Simulation summary

Calculations on FeSbS in P21/c, no. 14 with r2SCAN meta-GGA yield a calculated E_g (direct) of 0.87 eV and a calculated E_gap with SO coupling of 0.84 eV. Calculations on C15H15N3O3S in P-1, no. 2 with HSE06 hybrid DFT yield a calculated E_g (direct) of 4.19 eV and a calculated E_gap with SO coupling of 4.15 eV. Calculations on YKFr2I6 in Fm-3m, no. 225 with HSE06 hybrid DFT yield a calculated E_g (direct) of 4.31 eV, a calculated E_gap with SO coupling of 4.08 eV and a calculated minimum vertical band gap in the presence of SOC of 4.08 eV. With r²SCAN+rVV10, we obtain for SnY2Se4 in C2/m, no. 12 a calculated E_g (direct) of 1.50 eV and a calculated E_gap with SO coupling of 0.90 eV. Calculations on TiCs3Cl7 in P4/mbm, no. 127 with HSE06 hybrid DFT yield a calculated E_g (direct) of 3.07 eV and a calculated E_gap with SO coupling of 3.03 eV. With HSE06 hybrid DFT, we obtain for InSb4F13 in I-4, no. 82 a calculated E_g (direct) of 5.06 eV, a calculated E_gap with SO coupling of 4.86 eV and a calculated minimum vertical band gap in the presence of SOC of 5.01 eV. Calculations on ScLiRbF5 in C2/c, no. 15 with HSE06 hybrid DFT yield a calculated E_g (direct) of 9.10 eV and a calculated E_gap with SO coupling of 9.10 eV. Calculations on Cs4BrClF2 in P2/m with HSE06 hybrid DFT yield a calculated E_g (direct) of 5.87 eV and a calculated E_gap with SO coupling of 5.78 eV. With GW (G₀W₀@r²SCAN), we obtain for TaLi7O6 in R3, no. 146 a calculated E_g (direct) of 7.49 eV, a spectral weight of the quasiparticle peak at the VBM of 0.78, a quasiparticle renormalization factor Z at the CBM of 0.82, a calculated E_gap with SO coupling of 7.20 eV and a calculated minimum vertical band gap in the presence of SOC of 7.42 eV. With HSE06 hybrid DFT, we obtain for Ag2HfB2O6 in C2/m, no. 12 a calculated E_g (direct) of 3.17 eV, a calculated E_gap with SO coupling of 2.94 eV and a calculated minimum vertical band gap in the presence of SOC of 3.16 eV. With HSE06 hybrid DFT, we obtain for BSe in R3m, no. 160 a calculated E_g (direct) of 3.96 eV and a calculated E_gap with SO coupling of 2.61 eV. Calculations on ordered Cd0.75Zn0.25Cl2 in R-3m, no. 166 with HSE06 hybrid DFT yield a calculated E_g (direct) of 5.05 eV and a calculated E_gap with SO coupling of 5.03 eV. With r²SCAN+rVV10, we obtain for ordered CuI0.5Br1.5 in Pm, no. 6 a calculated E_g (direct) of 0.20 eV and a calculated E_gap with SO coupling of 0.15 eV. With HSE06 hybrid DFT, we obtain for Ca5VN5 in Pbcm a calculated E_g (direct) of 2.83 eV and a calculated E_gap with SO coupling of 2.79 eV. With HSE06 hybrid DFT, we obtain for PbVO5P in P-1, no. 2 a calculated E_g (direct) of 3.01 eV and a calculated E_gap with SO coupling of 2.92 eV. With HSE06 hybrid DFT, we obtain for Rb3CuGe4 in Pmmn a calculated E_g (direct) of 1.68 eV and a calculated E_gap with SO coupling of 1.42 eV. Calculations on Sn2AgLiBr6 in R3, no. 146 with HSE06 hybrid DFT yield a calculated E_g (direct) of 3.53 eV, a calculated E_gap with SO coupling of 3.24 eV and a calculated minimum vertical band gap in the presence of SOC of 3.24 eV. With HSE06 hybrid DFT, we obtain for Rb2PaP2O8 in P-3, no. 147 a calculated E_g (direct) of 3.16 eV. Calculations on WGaBiO6 in P-31c, no. 163 with HSE06 hybrid DFT yield a calculated E_g (direct) of 2.78 eV, a calculated E_gap with SO coupling of 2.34 eV and a calculated minimum vertical band gap in the presence of SOC of 2.69 eV. Calculations on RbLiMnBr4 in P21/m with HSE06 hybrid DFT yield a calculated E_g (direct) of 4.72 eV. Calculations on NiN2O6 in R-3, no. 148 with HSE06 hybrid DFT yield a calculated E_g (direct) of 5.22 eV. With HSE06 hybrid DFT, we obtain for K2FeAlB2P4O18H2 in P1, no. 1 a calculated E_g (direct) of 4.22 eV. Calculations on C6H6S5 in P21/c, no. 14 with r²SCAN+rVV10 yield a calculated E_g (direct) of 2.28 eV. Calculations on CdTlKBr6 in P312, no. 149 with HSE06 hybrid DFT yield a calculated E_g (direct) of 2.68 eV, a calculated E_gap with SO coupling of 2.46 eV and a calculated minimum vertical band gap in the presence of SOC of 2.53 eV.